Calculated properties

Li₄NiPdGe₂ (P4̄m2, tetragonal) was studied in r²SCAN, where its nearest neighbours (Li–Ge) equals 2.49 Å, its nearest neighbours (Ni–Ge) equals 2.49 Å, its nearest neighbours (Li–Li) equals 2.53 Å and its nearest neighbours (Li–Pd) equals 2.59 Å.
C₁₈H₁₆CoN₁₄O₂ (P1̄, triclinic) was studied in r2SCAN+rVV10, where its site moments (Co) equals 2.57 μB.
Within r²SCAN, TiRh4Ir (Cmmm) is found to have an interband ε2 (3 eV) of 26 and an interband ε2 (5 eV) of 6.1.
Within r²SCAN, Tl₃VO₄ (Imm2, orthorhombic) is found to have a bulk over shear modulus of 2.44, a longitudinal sound speed of 2.35 km/s, a transverse sound speed of 1.21 km/s, a mean sound speed of 1.35 km/s, a Debye temperature of 149 K and a minimum lattice thermal conductivity of 0.36 W/(m K).
Ba₂Sr₃As₄ (P2₁/c, monoclinic) was studied in r2SCAN+rVV10, where its hole mass (at 28° from a) equals 1.2 m_e, its hole mass (along b) equals 2.2 m_e and its hole mass (at 28° from the normal to the ab plane) equals 2.3 m_e.
C₂₀H₁₂ClNO₄S (P1̄, triclinic) was studied in r2SCAN+rVV10, where its electrons per atom (filled shells, N 2p) equals 3.2, its band centre from the valence band top (filled shells, N 2p) equals -5.78 eV, its electrons per atom (filled shells, S 3p) equals 3.8, its band centre from the valence band top (filled shells, S 3p) equals -3.24 eV, its electrons per atom (filled shells, Cl 3p) equals 5.1 and its band centre from the valence band top (filled shells, Cl 3p) equals -3.25 eV.
Within r2SCAN+rVV10, AmCl₃·6H₂O (P2/c, monoclinic) is found to have a mean Bader basin volume (Am) of 17.6 Å³, a mean Bader basin volume (O) of 17.4 Å³, a mean Bader basin volume (H) of 2.1 Å³ and a mean Bader basin volume (Cl) of 32.4 Å³.
Zr₂TiRh₂In₃ (Amm2, orthorhombic) was studied in r²SCAN, where its interband ε2 (3 eV) equals 15 and its interband ε2 (5 eV) equals 11.
Within r²SCAN, Ac₂OsO₆ (P2₁/c, monoclinic) is found to have a net magnetic moment of 0.00 μB/atom.
stannite Cu₂ZnSnS₄ was studied in r2SCAN + SOC, where its valence spin splitting equals 0.00 meV, its valence spin splitting coefficient α equals 0.08 eV Å, its conduction spin splitting equals 2 meV and its conduction spin splitting coefficient α equals 0.26 eV Å.
LaRhAl5 (P4/mmm) was studied in r²SCAN, where its wavelength (dip in reflectance) equals 560 nm and its reflectance (dip in reflectance) equals 50 %.
Within r2SCAN+U, monoclinic FePO₄ is found to have an elastic constant (C44) of 49.7 GPa, an elastic constant (C55) of 27.3 GPa, an elastic constant (C66) of 37.2 GPa, an elastic constant (C15) of -33.4 GPa, an elastic constant (C25) of -17.0 GPa and an elastic constant (C35) of -24.5 GPa.